Relaxed structures from a DFT study of atomic I adsorbed on Si-terminated NiSi2(111) precovered with 15.6 Si per nm²

They can include metastable forms and reference structures, such as a clean host or a free molecule. Learned potentials proposed many of the starting structures, and made any amorphous part.

A slab (INi36Si90), relaxed in rev-vdW-DF2 with the first 54 atoms held:
127
Lattice="11.5344 0 0 -5.7672 9.9891 0 0 0 30" pbc="T T F"
Si 0 2.22 6
Si 3.845 2.22 6
Si 7.69 2.22 6
Si -1.922 5.55 6
Si 1.922 5.55 6
Si 5.767 5.55 6
Si -3.845 8.879 6
Si 0 8.879 6
Si 3.845 8.879 6
Ni 1.922 1.11 6.785
Ni 5.767 1.11 6.785
Ni 9.612 1.11 6.785
Ni 0 4.44 6.785
Ni 3.845 4.44 6.785
Ni 7.69 4.44 6.785
Ni -1.922 7.769 6.785
Ni 1.922 7.769 6.785
Ni 5.767 7.769 6.785
Si 0 0 7.57
Si 3.845 0 7.57
Si 7.69 0 7.57
Si -1.922 3.33 7.57
Si 1.922 3.33 7.57
Si 5.767 3.33 7.57
Si -3.845 6.659 7.57
Si 0 6.659 7.57
Si 3.845 6.659 7.57
Si 1.922 1.11 9.139
Si 5.767 1.11 9.139
Si 9.612 1.11 9.139
Si 0 4.44 9.139
Si 3.845 4.44 9.139
Si 7.69 4.44 9.139
Si -1.922 7.769 9.139
Si 1.922 7.769 9.139
Si 5.767 7.769 9.139
Ni 0 0 9.924
Ni 3.845 0 9.924
Ni 7.69 0 9.924
Ni -1.922 3.33 9.924
Ni 1.922 3.33 9.924
Ni 5.767 3.33 9.924
Ni -3.845 6.659 9.924
Ni 0 6.659 9.924
Ni 3.845 6.659 9.924
Si 0 2.22 10.709
Si 3.845 2.22 10.709
Si 7.69 2.22 10.709
Si -1.922 5.55 10.709
Si 1.922 5.55 10.709
Si 5.767 5.55 10.709
Si -3.845 8.879 10.709
Si 0 8.879 10.709
Si 3.845 8.879 10.709
Si -1.9 3.313 12.276
Si 1.944 3.315 12.277
Si 5.79 3.317 12.277
Si -3.821 6.646 12.276
Si 0.022 6.647 12.276
Si 3.868 6.648 12.277
Si -5.741 9.974 12.276
Si -1.899 9.976 12.276
Si 1.948 9.978 12.276
Ni 0.022 2.202 13.064
Ni 3.866 2.208 13.066
Ni 7.712 2.207 13.066
Ni -1.899 5.534 13.073
Ni 1.943 5.538 13.076
Ni 5.788 5.537 13.066
Ni -3.819 8.865 13.066
Ni 0.025 8.867 13.073
Ni 3.871 8.869 13.064
Si 1.946 1.095 13.863
Si 5.79 1.101 13.861
Si 9.635 1.097 13.864
Si 0.023 4.416 13.854
Si 3.871 4.425 13.86
Si 7.709 4.425 13.861
Si -1.901 7.757 13.857
Si 1.954 7.762 13.854
Si 5.793 7.757 13.863
Si 0.042 2.187 15.418
Si 3.885 2.199 15.418
Si 7.73 2.197 15.418
Si -1.887 5.521 15.416
Si 1.965 5.525 15.417
Si 5.806 5.526 15.418
Si -3.802 8.854 15.42
Si 0.043 8.863 15.416
Si 3.894 8.86 15.418
Ni 1.974 1.078 16.223
Ni 5.812 1.087 16.22
Ni 9.663 1.081 16.226
Ni 0.043 4.389 16.232
Ni 3.887 4.415 16.219
Ni 7.732 4.412 16.22
Ni -1.877 7.743 16.235
Ni 5.82 7.741 16.223
Ni 1.987 7.757 16.233
Si 0.06 6.624 16.814
Si -1.891 3.3 16.972
Si 1.972 3.298 16.97
Si 5.806 3.308 16.965
Si -3.804 6.629 16.975
Si 3.898 6.633 16.97
Si -5.721 9.963 16.972
Si -1.875 9.969 16.975
Si 1.964 9.977 16.972
Si 1.858 1.146 18.634
Si 5.712 1.144 18.638
Si 9.565 1.139 18.637
Si -0.055 4.47 18.642
Si 3.785 4.477 18.638
Si 7.634 4.474 18.638
Si 1.872 7.806 18.642
Si 5.706 7.811 18.634
Si -2.013 7.824 18.651
Si -0.072 6.704 19.465
Si 3.782 0.049 19.594
Si 7.646 0.036 19.586
Si 11.483 0.032 19.603
Si 1.868 3.358 19.585
Si 5.713 3.363 19.581
Si 9.561 3.354 19.585
Si 3.796 6.696 19.586
Si 7.618 6.693 19.593
I -0.049 6.691 21.992
